First-principles data

DFT-PBEsol predicts that GeSiO4 (F-43m) has a B_0 of 132 GPa.
vdW-DF-cx gives Cd2HgS2Se (P3m1) a B_0 of 55 GPa.
DFT-PBEsol gives ZnSnPBi (I212121) a B_0 of 53 GPa.
PET-MAD-S 1.6 (machine-learned potential) gives W a B_0 of 234 GPa. Experiment gives it a bulk modulus of 324 GPa.